DFT results

CdCl2-type MgCl2
functional: HSEsol
calculated electronic band gap: 6.9 eV
lab value: band gap = 9.2 eV

8H-ZnS (P63mc), +0.8% biaxial strain in the (11-20) plane
functional: vdW-DF-C09
ΔE vs. the undeformed cell: 1.106 meV atom⁻¹
mean in-plane stress (negative in compression): 1.114 GPa

BaMgPH (P3m1)
functional: DD-RSH-CAM
calculated minimum vertical band gap: 3.325 eV

Mg3Pd2Cu (P4/mmm)
functional: vdW-DF2
remark: without LO-TO splitting
ω_max(Γ): 253 1/cm